Computed values

amorphous InGaZnO4 cooled from the melt at 3 K/ps, In atom (neighbours O at 2.04, 2.06, 2.13, 2.17 and 2.27 Å; nearest metal Zn at 3.05 Å; 3.22 Å from the defect) at an O vacancy (charge +1; the missing O was bonded to 1 In and 2 Ga; nearest metals Ga at 1.8 Å, Ga at 2.0 Å, In at 2.5 Å, In at 3.2 Å and Ga at 3.7 Å) | HSE06 on r2SCAN geometries (remark: a learned potential made the glass; this form is never the stable one in HSE06) | l = 0 component of the spin population in the atom's PAW augmentation sphere: -0.002 electrons | l = 1 projected spin population in the atom's PAW augmentation sphere: -0.002 electrons | d-orbital spin population in the atom's PAW sphere: 0.000 electrons